First-principles data

Task: estimate the r2SCAN+rVV10 result for wurtzite AlN doped with B (8.33% of all cation sites), with the dopants filling adjacent c-planes in sequence (stress-free, Al44B4N48 cell, single domain) (remark: this method missed its lab check).
Answer: piezoelectric charge coefficient (d33) 4.9 pm/V, piezoelectric charge coefficient (d31) -2.0 pm/V, piezoelectric charge coefficient (d15) -1.9 pm/V and d33,f (clamped film, along c) 3.81 pm/V

Q: What does PBE0-D3(BJ)//ωB97X-D3(BJ) give for the gas-phase DEA reaction CoOCl + e⁻ → CoCl⁻ + O (remark: not checked against measurements)?
A: The thermochemical onset at 0 K is 2.69 eV.

Q: What does rev-vdW-DF2 on r2SCAN+rVV10 geometries give for one triplet O2 molecule in methylated silica glass (SiCOH) with three Si atoms for every two methyl groups (simulation cell Si27C18O45H54) (at one cell's lowest site, centred 2.82 Å from the nearest atom of the undisturbed glass, closest contact O to H 2.61 Å) (remark: not checked against measurements; the glass is a bond-switching model; the search can miss sites where the gas takes an electron or reacts)?
A: The dissolution energy (referenced to the free gas, negative if favorable) is -0.24 eV.

Q: What does DFT (r2SCAN) give for an O atom (bonded to 3 In at 2.09 to 2.30 Å) in amorphous In-Ga-Zn oxide (In:Ga:Zn = 10:1:1) (defect-free, quenched sample 4) (remark: such values missed their lab check; a learned potential made the glass)?
A: The ¹⁷O quadrupolar coupling constant C_Q is 5.03 MHz and the quadrupolar asymmetry parameter ηQ is 0.69.

Q: What does DFT (r2SCAN) give for W_In + H near the interface of amorphous Al2O3 on amorphous In3GaZn2O8 (0.3 Å into the amorphous In3GaZn2O8 from interface 1) (remark: one site in one model; not checked against measurements)?
A: The H dissociation energy to interstitial H 5.3 Å into a-In3GaZn2O8, EF at the VBM of a-In3GaZn2O8 is -1.63 eV, the energy to release H to an interstitial site 5.3 Å into amorphous In3GaZn2O8, Fermi level at mid-gap of amorphous In3GaZn2O8 is -1.63 eV and the binding energy (positive if bound) relative to interstitial H 5.3 Å into the amorphous In3GaZn2O8, Fermi level at the CBM of amorphous In3GaZn2O8 is -1.63 eV.

Task: estimate the DFT (r2SCAN) result for an In atom (bonded to 6 O; 4.00 Å from the defect) at interstitial H (charge -1; as H on metal; nearest metals In at 1.7 Å, Ga at 1.9 Å, Ga at 2.9 Å, In at 3.4 Å and In at 3.5 Å) in a-InGaZnO4 (remark: such values missed their lab check, which had only other elements; a learned potential made the glass; usually not the lowest form at this charge).
Answer: C_Q(¹¹⁵In) -169 MHz and quadrupolar asymmetry parameter ηQ 0.55

Task: estimate the DFT (r2SCAN) result for the molecular N2 interstitial defect in a-In2O3 (at a site beside a void where it rests at charge 0 as an N2 molecule, with N bonded to no metal, and N bonded to no metal, Fermi level at the conduction band minimum, against N2 gas) (remark: a learned potential made the glass; not checked against measurements; without dispersion; one site in one model).
Answer: defect formation energy E^f[X^q] for q = 0 0.76 eV

Q: What does DFT (r2SCAN) give for an unsaturated Si bond (backing atoms Ge, Ge, Si) in the vicinity of the boundary between HfO2/SiO2 and Si0.75Ge0.25(001) constrained to the Si in-plane lattice parameter (0.6 Å into the Si0.75Ge0.25 from interface 4, the lower (001) face of Si0.75Ge0.25 against SiO2, total charge 0, reaction: Si-H + NH3 → Si-NH2 + H2) (remark: one path at one site in one model; the bonds that change differ from those named; an end point may not be fully relaxed; the path dips below its end; not checked against measurements)?
A: The product-state energy referenced to the isolated neutral passivated defect and gaseous NH3 is 0.69 eV.